gas-phase reaction AsMe3 → AsMe2 + Me by r²SCAN-D4//PBE0-D3(BJ) => bond dissociation enthalpy (BDE) at 298 K 250.1 kJ mol⁻¹
gas-phase reaction AlF3(AsH3) → AlF3 + AsH3 by r²SCAN-D4//PBE0-D3(BJ) (remark: this method missed its lab check) => bond dissociation enthalpy (BDE) at 298 K 69.5 kJ mol⁻¹